First-principles data

monoclinic Zr2NiGe (P21/m, no. 11)
functional: r2SCAN
volume: 17.9 Å³ per atom

U4PS3 (R-3m)
functional: r2SCAN
volume: 21.9 Å³ per atom

triclinic NiPd8Au2 (P-1, no. 2)
functional: r2SCAN
volume: 15.1 Å³ per atom

orthorhombic Sr3CaRh (C2221, no. 20)
functional: r²SCAN+rVV10
volume: 41.4 Å³ per atom

monoclinic Sr8Pd2Ga (Cm, no. 8)
functional: r2SCAN
volume: 39.9 Å³ per atom

orthorhombic LaYIr2Ga4 (Amm2, no. 38)
functional: r2SCAN
volume: 19.4 Å³ per atom

orthorhombic La3Ru2Sn7 (Cmmm, no. 65)
functional: r2SCAN
volume: 25.9 Å³ per atom

Ba4NiOs2O12 (R-3m)
functional: r²SCAN+U
volume: 13.6 Å³ per atom

triclinic Rb3CoF6 (P-1, no. 2)
functional: r²SCAN+U
volume: 18.2 Å³ per atom

rhombohedral LaScZn17 (R3m, no. 160)
functional: r2SCAN
volume: 15.6 Å³ per atom

K2AgMnBr6 (C2/m)
functional: r²SCAN+U+rVV10
volume: 29.0 Å³ per atom

cubic Ni8N (Fm-3m, no. 225)
functional: r2SCAN
volume: 10.1 Å³ per atom